crystal & symmetry & theory & enthalpy of formation [eV per atom] \\
\hline
MgSnZn6O8 & Cm & MACE-MPA-0 (machine-learned potential) & -1.6 \\
monoclinic Zr₄Al₂SbP & Pm, no. 6 & DFT-PBEsol & -0.8 \\
monoclinic Sc₂InCu₃O₆ & C2/m, no. 12 & DFT (LDA) & -2.2 \\
ZrVCoSi2 & I-4m2 & PET-OMat-S (machine-learned potential) & -0.6 \\